CdCl2(0001)/K2PtS2(011) interface
functional: r2SCAN+rVV10
W_sep: 0.267 J m⁻²
closest atomic contact across the interface: 3.17 Å
interface dipole barrier: 1.11 eV

SnF4(001)/NaCl(100) interface
functional: r2SCAN+rVV10
W_sep: 0.325 J m⁻²
closest atomic contact across the interface: 2.28 Å
interface dipole barrier: 0.0658 eV

Pt(100) on top of Sr2TiO4(001)
functional: r2SCAN+rVV10 with HSE06 band edges
remark: this method failed a lab check: a barrier's change between two metals on one substrate
Φ_Bn: 0.487 eV
Φ_Bp: 3.05 eV

ScNi6In6 [P6/mmm]
functional: r²SCAN
remark: the magnetic order is undecided
net magnetic moment μ: 0.06 Bohr magnetons per atom